When an O atom (in C12H10Co2O6; bonded to C, and to Hf of the surface; O-C 1.25 Å, O-surface Hf 2.14 Å) of reacted dicobalt hexacarbonyl tert-butylacetylene (rearranged) on HfO2(-111) (monoclinic, clean surface) (adsorbed at an areal density of 0.76/nm²) is calculated with HSE06 ΔSCF on r²SCAN+rVV10 geometries (remark: its lab check passed, but had no case like this; other products may be lower; less sure, as electrons probably drifted into a level that the hole pulls down), the E_B(O 1s) (adsorbate-free surface E_vac = 0, calibrated to one experimental line) is 536.94 eV and the oxygen 1s core-electron binding energy shift (ΔCEBE) from the same level in the substrate is 1.46 eV. We ran r²SCAN ΔSCF on r²SCAN+rVV10 geometries on a surface O atom (bonded to 2 Al, and to Ti of the adsorbate; level with the adsorbate-free surface's top heavy atom; one of 3 alike) beside the adsorbed product of the step O-H* + (O)2TiCl2* → (O)3TiCl* + HCl (earlier: TiCl4 binds at O-H and loses Cl as HCl, then the grafted group loses Cl as HCl to another O-H) on hydroxyl-covered (0001) face of alpha-Al2O3 bearing 15.3 bridged OH groups per square nanometre (adsorbed at an areal density of 0.73/nm²) (remark: its lab check passed, but had no case like this; the product may have lower forms) and found that its E_B(O 1s) (adsorbate-free surface E_vac = 0, calibrated to one experimental line) is 534.46 eV, its oxygen 1s core-electron binding energy shift (ΔCEBE) from the same level in the substrate is 0.22 eV, its O 1s XPS shift due to initial-state effects, measured from the substrate's own peak is 0.57 eV and its final-state (screening) contribution to the O 1s binding energy shift from the substrate line is -0.35 eV. We ran PBEsol ΔSCF on r²SCAN+rVV10 geometries on a surface O atom (bonded to Si, and to Y of the adsorbate; 0.2 Å below the adsorbate-free surface's top heavy atom) beside the adsorbed product of the step O-Y(MeCp)2* + O3 → O-Y(MeCp)(MeCpO3)* (earlier: Y(MeCp)3 binds at O-H and loses MeCp as MeCpH) on α-cristobalite SiO2(101) with 4.9 single silanols per nm² (coverage 0.61 per nm²) (remark: its lab check passed, but had no case like this; the product may have lower forms) and found that its E_B(O 1s) (adsorbate-free surface E_vac = 0, calibrated to one experimental line) is 535.99 eV and its oxygen 1s core-electron binding energy shift (ΔCEBE) from the same level in the substrate is -1.95 eV. When a surface O atom (bonded to Zn, and to Si of the adsorbate; 0.1 Å above the adsorbate-free surface's top heavy atom) beside the adsorbed product of the step O-H* + SiH(NMe2)3 → O-SiH(NMe2)2* + HNMe2 on hydroxylated wurtzite ZnO(0001) (5.6 bridging OH/nm²) (adsorbed at an areal density of 0.92/nm²) is calculated with r²SCAN ΔSCF on r²SCAN+rVV10 geometries (remark: its lab check passed, but had no case like this; the slab has an unscreened polarization field; the slab's own field lowers the top's lines by roughly 0.2 eV against the substrate's; the product may have lower forms), the E_B(O 1s) (adsorbate-free surface E_vac = 0, calibrated to one experimental line) is 533.76 eV, the oxygen 1s core-electron binding energy shift (ΔCEBE) from the same level in the substrate is 0.48 eV and the O 1s XPS shift due to initial-state effects, measured from the substrate's own peak is -0.07 eV.